Calculated properties

At the r2SCAN level, the (112) surface plane of Mg2LaLi (Cmcm) shows a surface energy of 0.79 J/m².